[PBEsol] Rh (metallic rhodium) in Fm-3m, No. 225, randomly distributed substitutional Zn on Rh sites, c = 5.8/100 per lattice site: minimum interatomic distance r_min for Zn-Zn pairs = 2.68 Å, shortest Zn–Rh distance = 2.64 Å, minimum interatomic distance r_min for Rh-Rh pairs = 2.64 Å